First-principles data

cubic ordered CdTe0.25Se0.75 (P-43m, #215)
functional: rSCAN
remark: doubtful: it includes the strain energy of another functional's geometry
formation energy: -0.7 eV/atom

cubic ordered Li2Se0.75S0.25 (Pm-3m, #221)
functional: MACE-MPA-0 (machine-learned potential)
formation energy: -1.3 eV/atom

Zn3CdTe4 (Pm-3m)
functional: DFT-PBEsol
formation energy: -0.2 eV/atom

I-AuBr (I41/amd)
functional: DFT-PBEsol
formation energy: -0.1 eV/atom
experimental value: AuBr (phase not stated): formation enthalpy = -3.34 kcal/mol, or -0.0724 eV/atom (298.15 K)